r2SCAN meta-GGA gives ordered SrMg₀.₅Zn₁.₅Si₂ [P4̄m2] an absorption of a small sphere in water (400 to 700 nm) of 10 μm²/μm³ and an absorption of a small sphere in water (700 to 1350 nm) of 7.3 μm²/μm³.
r2SCAN meta-GGA predicts that La₂Pd₉Sn₄ [P3̄m1] has an absorption of a small sphere in water (400 to 700 nm) of 27 μm²/μm³ and an absorption of a small sphere in water (700 to 1350 nm) of 5.1 μm²/μm³.
r2SCAN meta-GGA gives SrRuIrAs₂ [I4̄m2] an absorption of a small sphere in water (400 to 700 nm) of 16 μm²/μm³ and an absorption of a small sphere in water (700 to 1350 nm) of 5.3 μm²/μm³.
r2SCAN+rVV10 gives InTa₃Se₆ [P6₃/mcm] an absorption of a small sphere in water (400 to 700 nm) of 7.3 μm²/μm³ and an absorption of a small sphere in water (700 to 1350 nm) of 2.5 μm²/μm³.
r2SCAN meta-GGA predicts that Mg₈IrPt₂ [C2/m] has an absorption of a small sphere in water (400 to 700 nm) of 21 μm²/μm³ and an absorption of a small sphere in water (700 to 1350 nm) of 3.8 μm²/μm³.
r2SCAN meta-GGA predicts that Ti₄InC₂As [P6̄m2] has an absorption of a small sphere in water (400 to 700 nm) of 14 μm²/μm³ and an absorption of a small sphere in water (700 to 1350 nm) of 5.9 μm²/μm³.
r2SCAN meta-GGA gives Mg₂AgGe [P4/mmm] an absorption of a small sphere in water (400 to 700 nm) of 14 μm²/μm³ and an absorption of a small sphere in water (700 to 1350 nm) of 1.6 μm²/μm³.
r2SCAN meta-GGA predicts that SrPdPtIn₅ [Imm2] has an absorption of a small sphere in water (400 to 700 nm) of 18 μm²/μm³ and an absorption of a small sphere in water (700 to 1350 nm) of 3.5 μm²/μm³.
r2SCAN meta-GGA predicts that SrScPt2In [I-4m2] has an absorption of a small sphere in water (400 to 700 nm) of 18 μm²/μm³ and an absorption of a small sphere in water (700 to 1350 nm) of 9.0 μm²/μm³.
r2SCAN meta-GGA gives Rh₂MnAl [P4/mmm] an absorption of a small sphere in water (400 to 700 nm) of 15 μm²/μm³ and an absorption of a small sphere in water (700 to 1350 nm) of 5.8 μm²/μm³.
r2SCAN meta-GGA predicts that Ca₂LaNi₄Ga₂ [C2/m] has an absorption of a small sphere in water (400 to 700 nm) of 21 μm²/μm³ and an absorption of a small sphere in water (700 to 1350 nm) of 6.2 μm²/μm³.
r2SCAN meta-GGA gives Y₄Mg₃Ni [P4/mmm] an absorption of a small sphere in water (400 to 700 nm) of 22 μm²/μm³ and an absorption of a small sphere in water (700 to 1350 nm) of 7.4 μm²/μm³.